r2SCAN+rVV10//rev-vdW-DF2 gives CH3Cl adsorbed on the Mo(110) surface (remark: the same calculation in rev-vdW-DF2 missed its lab check on binding energies) a Gibbs adsorption energy within the harmonic approximation at 200 °C and 10 Pa of 0.31 eV, a Gibbs adsorption energy within the harmonic approximation at 300 °C and 10 Pa of 0.53 eV and a Gibbs adsorption energy within the harmonic approximation at 400 °C and 10 Pa of 0.75 eV.